Simulation summary

According to HSE06, Lu3CuO6 (P-1) (+2% uniaxial strain along [100]) has a lowest optical phonon at the zone centre (negative if imaginary) of 81.19 cm⁻¹. At the PBEsol level, LT-zirconium molybdate shows a calculated smallest direct gap of 3.301 eV. According to HSE06, HgAl2SeTe3 (P1) has a volume of 31.2 Å³/atom. At the PBEsol level, intermetallic Mg3PtZn2 (P4/mmm) shows a Drude plasma energy (mean over directions) of 7.011 eV, a Drude plasma energy (in the basal plane) of 7.503 eV, a Drude plasma energy (along c) of 5.904 eV, a resistivity times mean free path, ρλ (mean over directions) of 10.90 10⁻¹⁶ Ω m², a resistivity times mean free path, ρλ (in the basal plane) of 9.788 10⁻¹⁶ Ω m² and a resistivity times mean free path, ρλ (along c) of 14.12 10⁻¹⁶ Ω m². According to PBEsol, C1 N1 Ta1 V3 (Cm) has a lowest optical phonon at the zone centre (negative if imaginary) of 172.6 cm⁻¹. At the SevenNet-0 (machine-learned potential) level, CuAlSeS (Cm) shows a bulk modulus of 67 GPa. According to r2SCAN, Bi1 Ca3 H3 Sb2 Zn3 (R3) has a volume of 20.0 Å³/atom. According to PET-MAD-S 1.6 (machine-learned potential), Ag2 Cd1 Ge1 Se2 Te2 (Fmm2) (remark: without LO-TO splitting) has a highest zone-center phonon of 234 cm-1. According to HSE06, intermetallic PtAl3 (Pm-3m) has a calculated band gap of 0.00 eV. At the PBEsol level, rutile osmium dioxide (+1.8% shear strain between [110] and [001]) shows a Drude plasma energy (mean over directions) of 3.459 eV, a resistivity times mean free path, ρλ (mean over directions) of 15.09 10⁻¹⁶ Ω m², an energy relative to the unstrained cell of 1.123 meV/atom and a shear stress of 1.886 GPa. According to r2SCAN, Al1 As1 Ga2 In1 P3 (Cm) has a formation energy of -0.51 eV/atom. According to MS1, ScTiFe4 (F-43m) (remark: doubtful) has a formation energy of -0.24 eV/atom. According to SevenNet-l3i5 (machine-learned potential), As1 B2 Ga2 P3 (Pm) has a volume of 16.1 Å³/atom. At the PBEsol level, intermetallic LaCoAl5 (P4/mmm) shows a volume of 18.2 Å³/atom. According to MACE-MPA-0 (machine-learned potential), zirconium palladium antimonide (Zr6PdSb) (Pm-3) has a shear modulus (Hill average) of 41.00 GPa, a Young's modulus (Hill average) of 108.7 GPa, an elastic constant C11 of 177.0 GPa, an elastic constant C12 of 67.54 GPa, an elastic constant C44 of 33.73 GPa and a Poisson's ratio (Hill average) of 0.326. At the MS1 level, cesium strontium fluoride (Cs2SrF4) (I4/mmm) shows a volume of 24.7 Å³/atom. According to r2SCAN, C4 Cr2 Si1 V1 (P3m1) has a formation energy of 0.19 eV/atom. According to r2SCAN+D3(BJ)-ATM, intermetallic Ta5V2 (R-3m) has a density of states within about 0.2 eV of the Fermi level of 1.414 states/eV per atom. According to MS1, scandium sulfide (Sc4S) (R-3m) has a density of states within about 0.2 eV of the Fermi level of 1.252 states/eV per atom. At the HSE06 level, hafnium tantalum nitride (HfTa5N6) (P-6m2) (on the lattice of HfZr5N6) shows a density of states within about 0.4 eV of the Fermi level of 0.209 states/eV per atom. At the PBEsol level, molybdenum titanium vanadium carbide (Mo3TiV2C6) (P3m1) shows a formation energy of -0.31 eV/atom. At the PBEsol level, Pd3AgCu2 (P-3m1) (+2.4% shear strain between [11-20] and [0001]) shows a density of states within about 0.2 eV of the Fermi level of 0.485 states/eV per atom, an energy relative to the unstrained cell of 1.319 meV/atom and a shear stress of 1.274 GPa. At the r2SCAN+rVV10 level, calcium nickel nitride (Ca2NiN2) (I4/mmm) shows a formation energy of -0.89 eV/atom. At the r2SCAN level, Cl1 Li2 O1 Rb1 (P4/mmm) shows a formation energy of -1.67 eV/atom.